First-principles data

non-crystalline Ta₂O₅ carrying 4.7 OH per nm² of surface, surface O atom (bonded to 2 Ta, and to Zr of the adsorbate; 1.7 Å below the adsorbate-free surface's top heavy atom) beside the adsorbed product of the step O-Zr(NMe2)3* + H2O → O-Zr(NMe2)2(OH)* + HNMe2 (earlier: Zr(NMe2)4 binds at O-H and loses NMe2 as HNMe2), θ = 0.79 nm⁻² | r2SCAN+rVV10 (remark: one small patch, and a learned potential made the glass; the surface is metastable, as it has a lower form; one NMe2 had taken a further hydrogen beforehand, which the equation doesn't show; the product may have lower forms) | shortest O–Ta bond: 1.99 Å | distance from O to its farthest bonded Ta neighbor: 2.16 Å | O–Zr(ads) bond length: 2.11 Å